Simulation summary

At the rev-vdW-DF2 level, an ordered monolayer of the phosphonic acid C8H19O3P (R-PO(OH)2 → RPO3* + H2, R = octyl) on Cu(111) (clean surface) (4.55 molecules/nm², 1 per cell) (remark: not checked against measurements) shows a grafting energy per molecule from the vapour onto the ungrafted surface (favourable when negative) of -1.20 eV, a SAM formation energy per area vs the unfunctionalized surface and gas-phase precursor (favorable when negative) of -5.5 eV/nm² and a Φ_bare of 5.08 eV. At the r2SCAN+rVV10 on rev-vdW-DF2 geometries level, an ordered monolayer of the phosphonic acid C12H27O3P (R-PO(OH)2 → RPO3H* + H*, R = dodecyl, H* on a surface anion) on bare monoclinic HfO₂(001) substrate (3.79 molecules/nm², 1 per cell) (remark: not checked against measurements; includes a rearrangement of the surface) shows a grafting energy per molecule from the vapour onto the ungrafted surface (favourable when negative) of -4.75 eV.